PBEsol ΔSCF on HSE06 geometries gives a Ge atom (bonded to 4 O at 1.73 to 1.78 Å; 4.9 Å into the amorphous GeO2 from the interface) in a stack of nitrided GeO2 film on the Ge(001) substrate (remark: atoms' shifts narrowly missed their lab check; one small model of the interface; a final state kept from drawing electrons into an empty level; includes this model's interface dipole) a Ge 2p core-level shift with respect to the mean binding energy in the germanium interior of 2.17 eV, an initial-state (IS) term of the Ge 2p core-level shift (CLS) with the mean line inside the Ge taken as zero of 0.24 eV and a final-state term of ΔEB(Ge 2p) relative to the mean line in the Ge interior of 1.93 eV. B3LYP-D4/C-PCM predicts that the ninth transition state in the aqueous cleavage of the Si-N bond of Si(NH2)2F-NHSiH3 (a cluster model of silicon nitride) by F⁻ (6 further explicit waters, etchant at 1 mol/L, associative path; at this point: Si-N breaks) has a Si–N distance to the leaving group of 2.630 angstrom and an imaginary-mode frequency νi (magnitude) of 90 cm^-1. harmonic transition-state theory on RPBE//rev-vdW-DF2 predicts that the surface dissociation step H2O2(ad) → 2 OH(ad) on copper(111) has a decadic logarithm of the forward rate coefficient in s⁻¹ at 200 °C of 10.6, a decadic logarithm of the forward rate coefficient in s⁻¹ at 300 °C of 10.9, a decadic logarithm of the forward rate coefficient in s⁻¹ at 400 °C of 11.2, a 300 °C reverse rate constant per site at unit coverages, log10(k/s⁻¹) of -11.2 and a common logarithm of the reaction probability per molecule striking the surface from the gas at 300 °C of -5.0. PBE0-D3(BJ) gives gaseous WOF4 a magnitude of the dipole moment of 0.40 D, a HOMO energy level of -11.69 eV, a computed HOMO/LUMO gap, ΔEH-L of 7.70 eV, a ZPE correction to the electronic energy of 34.0 kJ/mol, a standard entropy S° at 298 K of 340 J/(mol K) and a harmonic frequency of the mode with the highest IR intensity of 705 cm^-1.